- SrO (space group Fm3̄m), cleavage along the (210) plane, strontium and oxygen in the top layer of each fracture surface, split between planes spaced 1.15 Å apart: HSE06 on r²SCAN geometries (remark: not checked against measurements; may depend on the slab's thickness) relaxed work of separation W_sep in the 1×1 surface cell (both surfaces combined) 1.797 J/m²
- PtSe2 (space group P-3m1), cleavage on the (0001) plane, 1T polytype, cut between atomic planes 2.70 Å apart, with Se outermost on both sides: optB88-vdW on rescaled r²SCAN+rVV10 geometries (remark: not checked against measurements) relaxed work of separation W_sep in the 1×1 surface cell (both surfaces combined) 0.398 J/m², ideal work of separation W_sep to create two unrelaxed surfaces 0.403 J/m², critical cleavage stress σc (rigid blocks, estimated at the separation where the r2SCAN+rVV10 stress peaks) 1.67 GPa
- CuAl₂ (space group I4/mcm), cleavage along the (110) plane, C16 structure, cleaved between planes 1.35 Å apart, 1 Al per surface cell in the outer layer of one face and 2 Al per cell on the other: r²SCAN+rVV10 on r²SCAN geometries (remark: not checked against measurements) relaxed work of separation W_sep in the 1×1 surface cell (both surfaces combined) 2.79 J/m², ideal work of separation W_sep to create two unrelaxed surfaces 2.89 J/m², σ_max of the rigid traction–separation curve (estimated at the r²SCAN peak position) 17.7 GPa
- AlN (space group F4̄3m), cleavage along the (100) plane, cleaved with a step, in-plane cell dimensions 6.18 × 6.18 Å: PBEsol on rescaled r²SCAN geometries (remark: not checked against measurements; may depend on the slab's thickness) ideal work of separation to form two relaxed surfaces in the most favorable configuration found with r2SCAN 7.56 J/m²